DFT results

LiAgAl2Te4 in I-42m by DFT-HSE06 => formation enthalpy -0.66 eV per atom
Rb3PTe4 in I-43m by DFT-PBEsol => formation enthalpy -0.56 eV per atom